DFT results

amorphous In-Ga oxide (In:Ga = 3:1), In atom (bonded to 6 O; 2.64 Å from the defect) at interstitial H (charge -1; as a hydroxyl; nearest metals Ga at 2.3 Å, In at 2.6 Å, In at 2.8 Å, Ga at 3.0 Å and In at 3.3 Å) / DFT (r2SCAN) (remark: not checked against measurements; a learned potential made the glass; the structure isn't a minimum in HSE06; it may ionize in a larger cell; metals trap two of the electrons, and in HSE06 such forms are almost never as stable as charge +1; includes a lasting rearrangement of the glass; without the cell's charged background, about 0.2 eV higher per unit of positive charge; with the core hole its sign may differ) / initial-state In 1s core-level shift (CLS) from the mean In binding energy in the defect-free film 0.09 eV / In 1s binding energy shift without final-state effects, relative to the same atom in the absence of the defect 0.17 eV
the reaction MoF6* + SiI3* → MoF5* + SiFI3* on Si-terminated Mo5Si3(110) / harmonic transition-state theory on r2SCAN+rVV10//rev-vdW-DF2 (remark: the same calculation in rev-vdW-DF2 missed its lab check on barriers; the path may rise further; a much lower path may exist; only an estimate, as no saddle converged; further bonds break past the saddle) / log₁₀(k<sub>1</sub>/s⁻¹), forward step, per site with θ = 1 for each adsorbed reactant, T = 200 °C -3.2 / log₁₀(k<sub>1</sub>/s⁻¹), forward step, per site with θ = 1 for each adsorbed reactant, T = 300 °C -0.3 / log₁₀(k<sub>1</sub>/s⁻¹), forward step, per site with θ = 1 for each adsorbed reactant, T = 400 °C 1.7 / log10 of the backward rate constant in site⁻¹ s⁻¹ at 300 °C and unit coverages -0.3
amorphous gallium zinc oxide with an atomic Ga:Zn ratio of 1:1, O atom (neighbours Ga at 1.81 Å (which has 4 O), Zn at 1.85 Å (4 O), Zn at 1.91 Å (4 O)), defect-free, melt-quenched sample 8, broadened by 1 eV, energy scale aligned to the experimental peak of ZnO / r2SCAN with a full core hole (remark: not checked against measurements; a learned potential made the glass) / σ<sub>peak</sub> (O K-edge absorption, 1st of 3 peaks) 1.12 Mb / absolute height of the 2nd of 3 peaks in the oxygen K-edge absorption spectrum 0.59 Mb / O K-edge XANES intensity at the top of peak 3 of 3 (as a cross section) 0.50 Mb
monoclinic gallium sesquioxide, fluorine–iron complex (F<sub>O</sub>–Fe<sub>Ga</sub>), charge +1, spin 5/2, on the O site with 3 Ga at a mean 1.91 Å and the Ga site with 6 O at a mean 2.00 Å, about C1 symmetry, nucleus: O with 3 Ga at 1.89 to 2.05 Å and 1 Fe at 2.10 Å, 2.1 Å from the atom with the most spin / r2SCAN on HSE06 geometries / ¹⁷O nuclear quadrupole coupling e²Qq/h -2.44 MHz / site spin magnetisation (Voronoi-cell integration) 0.084 electrons
amorphous HfO<sub>2</sub> surface with 6.7 OH groups per nm², band of the bend of OH bonded to two Hf (the highest in wavenumber of 6 such; one mode per cell), slab model with a cell area of 1.2 nm² / rev-vdW-DF2 (remark: not checked against measurements; one small patch, and a learned potential made the glass) / IR band intensity per simulation cell (electric field along the surface normal) 3.2 km/mol
4H-carborundum (space group No. 186), carbon–nitrogen complex (C<sub>Si</sub>–N<sub>C</sub>), 4H polytype, charge 0, spin 1/2, on the hexagonal site of C and the quasi-cubic site of Si, about Cs symmetry, nucleus: N with 3 Si at 1.77 Å, part of the defect, 2.76 Å from the atom with the most spin / hybrid DFT (HSE06) / smallest-magnitude principal value of the ¹⁴N hyperfine tensor 7.83 MHz / nitrogen-14 hyperfine interaction tensor eigenvalue with the middle absolute value 7.83 MHz / principal ¹⁴N hyperfine coupling constant of largest magnitude 11.0 MHz / core spin-polarisation contribution to the ¹⁴N Fermi contact term -0.78 MHz
monoclinic ZrO2 (space group P21/c), F on O's site next to Sr on Zr's site, charge 0, spin 1/2, on the O site with 3 Zr at a mean 2.09 Å, about C1 symmetry, nucleus: O with 1 O at 2.09 Å and 4 Zr at 2.21 to 2.44 Å, 2.09 Å from the atom with the most spin / DD-PBE0 on HSE06 geometries (remark: this charge is never the stable one) / isotropic ¹⁷O HFCC -74.4 MHz / anisotropic ¹⁷O hyperfine coupling constant b (A∥ = a + 2b) -67.1 MHz / ¹⁷O nuclear quadrupole coupling e²Qq/h -6.38 MHz / site spin magnetisation (Voronoi-cell integration) 0.414 electrons
gas-phase oxidative addition WCp2 + GeH4 → WH(GeH3)Cp2 / ωB97X-D3(BJ) / standard entropy of activation at 298 K (p° = 1 bar) on the triplet surface with respect to infinitely separated reactants -145.4 J/(mol K) / ZPE term in the triplet-channel enthalpy barrier referenced to infinitely separated reactants 3.6 kJ mol⁻¹
amorphous Ga-Zn oxide (Ga:Zn = 2:1), Ga atom (bonded to 4 O; 3.96 Å from the defect) at an O vacancy (charge 0; the missing O was bonded to 2 Ga and 1 Zn; nearest metals Ga at 1.5 Å, Ga at 1.6 Å, Zn at 2.4 Å, Zn at 3.1 Å and Ga at 3.2 Å) / DFT (r2SCAN) (remark: such values missed their lab check; a learned potential made the glass) / ⁷¹Ga quadrupole coupling C_Q (eQV_zz/h) 17.2 MHz / EFG asymmetry parameter η 0.06
HNMe2 adsorbed on GaN(0001), with three Cl for every four top Ga atoms, molecular adsorption, coverage 0.95 nm⁻² / HSE06-D3//r2SCAN+rVV10 (remark: not checked against measurements; the slab has an unscreened polarization field) / E<sub>ads</sub> (negative for stable adsorption) -0.34 eV
adsorbate-free Pt(111), C atom (in C2H5; bonded to 3 H and C; one of 2 alike) of the adsorbed product of the step ZnEt* → Zn* + Et* (earlier: ZnEt2 dissociates at its bond to Et), adsorbed at an areal density of 0.94/nm² / PBEsol ΔSCF on r2SCAN+rVV10 geometries (remark: its lab check passed, but had no case like this; the program warned about the relaxation's electronic state; the product may have lower forms) / binding energy of the C 1s photoemission line (zero at the Fermi level, calibrated using one measured line) 283.65 eV
wurtzite zinc monoxide (space group No. 186), copper–lithium complex (Cu<sub>Zn</sub>–Li<sub>i</sub>), charge +1, C1 symmetry, local vibrational mode: the highest of 2, mainly a stretch of O-Li / DFT (r2SCAN) (remark: its lab check passed, but had no case like this; may lie within the host's longitudinal optical band) / harmonic isotope shift for ⁷Li → ⁶Li substitution at the defect Li site 22.4 cm-1 / Δω<sub>harm</sub> (¹⁶O → ¹⁸O at an O site 1.88 Å from the defect Li) -9.7 cm-1